Computed values

We ran r2SCAN on ZrPtZn11 (C2/m, No. 12) and found that its (ρλ)_max (worst transport axis) is 19.6 ×10⁻¹⁶ Ω m². We ran r2SCAN on MgZn4Al (Immm, No. 71) and found that its (ρλ)_max (worst transport axis) is 9.17 ×10⁻¹⁶ Ω m². We ran r2SCAN on Ti3Fe2Ag (P4/mmm, No. 123) and found that its (ρλ)_max (worst transport axis) is 73.7 ×10⁻¹⁶ Ω m². We ran r2SCAN on TiFe3 (Cmcm) and found that its (ρλ)_max (worst transport axis) is 11.4 ×10⁻¹⁶ Ω m² and its transport spin polarisation is -6 %. We ran r2SCAN on KCm2F8 (C2/m, No. 12) and found that its (ρλ)_max (worst transport axis) is 196 ×10⁻¹⁶ Ω m² and its transport spin polarisation is 100 %. When Ru2Pt3 (R-3m, No. 166) is calculated with r2SCAN, the (ρλ)_max (worst transport axis) is 11.9 ×10⁻¹⁶ Ω m². We ran r2SCAN on Cu2Ga (P-62m, No. 189) and found that its (ρλ)_max (worst transport axis) is 14.7 ×10⁻¹⁶ Ω m². We ran r2SCAN on Sc6AsTe3Se2 (C2/m, No. 12) and found that its (ρλ)_max (worst transport axis) is 50.7 ×10⁻¹⁶ Ω m².